free-standing (010) slab of polar orthorhombic (Pca21) Hf₀.₅Zr₀.₅O₂ with 6 cation layers, polar axis c, Hf and Zr in alternate planes, with 3 H2O taken up on each face per 27 Å² cell by r²SCAN+rVV10 (remark: not checked against measurements; some molecules are loosely bound and turn easily; sensitive to the arrangement of H) → mean bond length of O bound to 4 cations (at the face with the higher vacuum level) 2.17 Å, mean Bader charge of O bound to 4 cations (at the face with the higher vacuum level) -1.34 e, mean bond length of OH bound to 1 cation (at the face with the higher vacuum level) 2.02 Å, mean Bader charge of OH bound to 1 cation (at the face with the higher vacuum level) -0.66 e, mean bond length of OH bound to 2 cations (at the face with the higher vacuum level) 2.15 Å, mean Bader charge of OH bound to 2 cations (at the face with the higher vacuum level) -0.68 e